At the evGW0@r²SCAN level, Mg2ZnSe2Te (space group I-4m2) shows a computed minimum direct band gap of 3.443 eV.
According to DFT-r2SCAN, orthorhombic Ti₂Pt₃ (space group Cmcm) (uniaxial strain ∥ [001]: +2.4%) has a density of states within about 0.2 eV of the Fermi energy of 0.581 states/eV per atom, an energy relative to the unstrained structure of 6.675 meV/atom and a stress along the uniaxial loading direction (positive for tension) of 5.805 GPa.
According to DFT-HSE06, monoclinic InGeBi (space group Cm) has a mean atomic volume of 26.4 Å3/atom.
According to r²SCAN+rVV10, orthorhombic CrMnO₂F₂ (space group Cmmm) has a density of states within about 0.2 eV of the Fermi energy of 0.083 states/eV per atom, a spin polarization near E_F of 100 % and a largest atomic spin magnetic moment of 3.480 Bohr magnetons.
According to DFT-r2SCAN, tetragonal Pb₂OF₂ (space group P4₂/nmc) has a computed minimum direct band gap of 3.396 eV.
At the HSEsol level, triclinic C₆H₁₈N₈O₆S₂ (space group P1̄) (under biaxial strain of -2.4% in the (001) plane) shows a computed E_g of 4.19 eV.
According to DFT-r2SCAN, orthorhombic Cu₂Ni₂Al₅Si₃ (space group Fmm2) has a formation energy per atom of -0.33 eV atom⁻¹.
According to rev-vdW-DF2, MgGeO3 (space group P4mm) (on the lattice of MgTiO3) (remark: doubtful) has a harmonic mean of the directional hole effective masses of 1.658 m_0.
According to DFT-PBEsol, tetragonal SrMnZnAs (space group P4/nmm) has a formation energy per atom of -0.40 eV atom⁻¹.
According to DFT-PBEsol, tetragonal CaBiSe₂F (space group P4/nmm) has a harmonic mean of the directional hole effective masses of 0.183 m_0 and a median optical transition energy of 1.875 eV.
At the PET-OMat-S (machine-learned potential) level, tetragonal CaPt₂Au₄ (space group I4/mmm) (uniaxial strain ∥ [110]: +2.4%) shows a mean atomic volume of 19.2 Å3/atom.
According to rev-vdW-DF2, monoclinic Ge₅S₂Se₈ (space group C2/m) has a mean atomic volume of 22.4 Å3/atom.
At the MS2 level, LaGa2 (space group P6/mmm) (+2% uniaxial strain along [1-100], other dimensions held) shows a density of states within about 0.2 eV of the Fermi energy of 0.525 states/eV per atom, an average electron speed at the Fermi level of 4.856 10⁵ m/s, an energy relative to the unstrained structure of 4.564 meV/atom and a stress along the uniaxial loading direction (positive for tension) of 3.136 GPa.
According to HISS, orthorhombic GdCoPbSi₂ (space group Aem2) has a density of states within about 0.4 eV of the Fermi energy of 0.271 states/eV per atom, a spin polarization near E_F of 0.78 % and a largest atomic spin magnetic moment of 7.095 Bohr magnetons.
According to DFT-PBEsol, tetragonal B₇N₄P₃ (space group I4̄m2) (+3% [100] uniaxial strain, lateral dimensions fixed) has an energy relative to the unstrained structure of 11.76 meV/atom and a stress along the uniaxial loading direction (positive for tension) of 15.31 GPa.
At the DFT-HSE06 level, SrLi2Pd (space group Cmcm) shows a computed E_g of 0.00 eV.